Q: What does r2SCAN+rVV10 give for hexagonal NiPtCo4 [P6/mmm] (at 9 GPa)?
A: The net magnetization is 1.49 Bohr magnetons per atom.

Q: What does LDA (VWN) give for monoclinic Ni2PdCu [P2/m]?
A: The net magnetization is 0.30 Bohr magnetons per atom.

Task: estimate the HSE06 hybrid DFT result for tetragonal CuAlCo3W [I4/mmm] (remark: doubtful: it relaxed to a cell whose proportions differ from the given one's by over 8%).
Answer: net magnetization 0.87 Bohr magnetons per atom

Task: estimate the HSE06 hybrid DFT result for tetragonal Fe2ErSi2 [I4/mmm] (+2% biaxial strain in the (001) plane, other dimensions held).
Answer: net magnetization 0.99 Bohr magnetons per atom